Simulation summary

gaseous Co(iPr-amd), name: (N,N'-diisopropylacetamidinato)cobalt by binary-encounter-Bethe (BEB) theory on Hartree-Fock orbitals with an ωB97M-V threshold (remark: not checked against measurements; Hartree-Fock's electronic state may differ from DFT's) -> maximum total EI cross section 26.6 Å², electron energy at the peak of the ionisation cross section 78 eV
gaseous Mo(cod), name: (1,5-cyclooctadiene)molybdenum by binary-encounter-Bethe (BEB) theory on Hartree-Fock orbitals with an ωB97M-V threshold (remark: not checked against measurements; Hartree-Fock's electronic state may differ from DFT's) -> maximum total EI cross section 26.9 Å², electron energy at the peak of the ionisation cross section 70 eV
gaseous AlOI, name: iodooxoaluminium by binary-encounter-Bethe (BEB) theory on Hartree-Fock orbitals with an ωB97M-V threshold (remark: not checked against measurements) -> maximum total EI cross section 9.37 Å², electron energy at the peak of the ionisation cross section 64 eV
gaseous Al(NMe2)3, name: tris(dimethylamido)aluminium by binary-encounter-Bethe (BEB) theory on Hartree-Fock orbitals with an ωB97M-V threshold (remark: not checked against measurements) -> maximum total EI cross section 26.4 Å², electron energy at the peak of the ionisation cross section 74 eV
gaseous MoCp2(NH2)2, name: diamidobis(cyclopentadienyl)molybdenum by binary-encounter-Bethe (BEB) theory on Hartree-Fock orbitals with an ωB97M-V threshold (remark: not checked against measurements; Hartree-Fock's electronic state may differ from DFT's) -> maximum total EI cross section 33.0 Å², electron energy at the peak of the ionisation cross section 73 eV
gaseous CoF2Cl, name: chlorodifluorocobalt by binary-encounter-Bethe (BEB) theory on Hartree-Fock orbitals with an ωB97M-V threshold (remark: not checked against measurements; Hartree-Fock's electronic state may differ from DFT's) -> maximum total EI cross section 7.06 Å², electron energy at the peak of the ionisation cross section 100 eV
gaseous Mo(C6H6)(CO)2, name: (benzene)dicarbonylmolybdenum by binary-encounter-Bethe (BEB) theory on Hartree-Fock orbitals with an ωB97M-V threshold (remark: not checked against measurements; Hartree-Fock's electronic state may differ from DFT's) -> maximum total EI cross section 23.8 Å², electron energy at the peak of the ionisation cross section 77 eV
gaseous MoCl4(OtBu), name: (tert-butoxo)tetrachloromolybdenum by binary-encounter-Bethe (BEB) theory on Hartree-Fock orbitals with an ωB97M-V threshold (remark: not checked against measurements; its ionization threshold is unsure; Hartree-Fock's electronic state may differ from DFT's) -> maximum total EI cross section 26.8 Å², electron energy at the peak of the ionisation cross section 76 eV
gaseous TaCpCl4, name: tetrachloro(cyclopentadienyl)tantalum by binary-encounter-Bethe (BEB) theory on Hartree-Fock orbitals with an ωB97M-V threshold (remark: not checked against measurements; Hartree-Fock's electronic state may differ from DFT's) -> maximum total EI cross section 25.9 Å², electron energy at the peak of the ionisation cross section 73 eV
gaseous Se(NCO)2, name: bis(isocyanato)selenium by binary-encounter-Bethe (BEB) theory on Hartree-Fock orbitals with an ωB97M-V threshold (remark: not checked against measurements) -> maximum total EI cross section 11.2 Å², electron energy at the peak of the ionisation cross section 86 eV
gaseous Ir(hfac)(C2H4), name: (ethylene)(hexafluoroacetylacetonato)iridium by binary-encounter-Bethe (BEB) theory on Hartree-Fock orbitals with an ωB97M-V threshold (remark: not checked against measurements; Hartree-Fock's electronic state may differ from DFT's) -> maximum total EI cross section 26.0 Å², electron energy at the peak of the ionisation cross section 96 eV
gaseous Ge(dmamp)2, name: bis(1-dimethylamino-2-methyl-2-propoxo)germanium by binary-encounter-Bethe (BEB) theory on Hartree-Fock orbitals with an ωB97M-V threshold (remark: not checked against measurements) -> maximum total EI cross section 41.6 Å², electron energy at the peak of the ionisation cross section 78 eV